Calculated properties

LiSrAl3P4 (P-43m) by PBEsol => volume 22.2 Å³/atom
ε-FeSi by WC => calculated gap between filled and empty levels 0.153 eV
Hf4ZrN5 (I4/mmm) by PBEsol => density of states within about 0.4 eV of the Fermi level 0.300 states/eV per atom
Sb3GaSe3STe2, 2D form by BLYP (remark: doubtful) => ionization energy 4.64 eV
ordered WS1.5Te0.5 (P3m1), neutral sulfur-site vacancy (site 2 of 3), 24-atom supercell by HSE06@PBE => calculated widest gap near the Fermi level 0.832 eV, calculated gap between filled and empty levels 0.832 eV
PbSiGe2(11-20) surface (R3m), 4.2 Å thick film by LDA => ionization energy 4.85 eV
ordered Y3CdAl0.5Ga0.5S7 (P3) by LDA => volume 19.8 Å³/atom
B2AsN (P-4m2) by PET-OMAD-S+D3(BJ) (machine-learned potential) => bulk modulus 198 GPa